With r2SCAN ΔSCF on HSE06 geometries, we obtain for a Ga atom (bonded to 1 O at 1.87 Å and 3 N at 1.92 to 2.07 Å; 2.8 Å from the defect's centre; 1.6 Å into the GaN from the interface) at an N vacancy with added 2 H (charge 0; spin moment 1 μB; 0.3 Å into the amorphous SiO2 from the interface) in a stack of SiO2/GaN(1-100) interface (remark: atoms' shifts narrowly missed their lab check; one small model of the interface; the mean of any spin-split line; atoms move off their sites; a lower structure may be missing) a shift in the gallium 2p core-electron binding energy from its mean inside the pristine GaN of 0.56 eV. Calculations on an O atom (bonded to 3 In; 3.59 Å from the defect) at interstitial H (charge +1; as a hydroxyl; nearest metals Zn at 2.5 Å, Zn at 2.5 Å, In at 2.7 Å, In at 2.7 Å and In at 2.8 Å) in amorphous In-Zn oxide (In:Zn = 5:1) with r²SCAN (remark: such values missed their lab check; a learned potential made the glass) yield a C_Q(¹⁷O) of 5.23 MHz and a quadrupolar asymmetry of 0.37. With ωB97M-V//r2SCAN+rVV10, we obtain for the etch step (*N)2Si(OH)2 + H3PO4(g) → (*N)Si(OH)2(OPO(OH)2)···*NH (H3PO4 adding across the Si-N back bond; once the site has reacted with 1 H2O; the site also has a dative bond to *NH2) on β-Si3N4(0001) with a NH2 coverage of 6.0 nm⁻² and a NH coverage of 6.0 nm⁻² (periodic surface cell, 1.50 nm² in area) (remark: r2SCAN+rVV10 missed its lab check on barriers; a higher saddle may lie on the way) an activation barrier relative to the adsorbed state of 0.90 eV, a TS energy relative to separated reactants of -0.57 eV, an E_a,reverse relative to an intermediate of 0.48 eV and an E_a,overall (largest rise from any state to a later one) of 0.90 eV. With rev-vdW-DF2, we obtain for the reaction CH3CH2I* → CH3CHI* + H* on Ru(0001) precovered with 0.6 cymene per nm² (1.59 nm² cell, cymene: p-cymene) (remark: this method missed its lab check on clean surfaces' barriers; only an estimate, as no saddle converged; the clean surface's cell may differ in width; the clean surface's value is doubtful; further bonds break past the saddle; the top lies below the separated reactants or products) a TS energy shift, covered minus clean surface, gas-referenced of 0.36 eV.